DFT results

Q: What does r2SCAN+rVV10 give for HfCl4 adsorbed on a full inhibitor layer of (dimethylamino)trimethylsilane (bound by SiMe3(NMe2) → SiC5H14N* + ½ H2; 2.0 per nm²), less one molecule per cell, on pristine W(110) (1.48 nm² surface unit cell)?
A: The shortest adsorbate–surface Cl–W distance (Cl of the adsorbate, W of the surface) is 2.53 angstrom, the shortest adsorbate–surface Hf–W distance (Hf of the adsorbate, W of the surface) is 2.74 angstrom, the height of the precursor Hf atom above the topmost heavy atom of the undisturbed layer is -2.4 angstrom and the Bader net charge of the adsorbate is -0.87 e.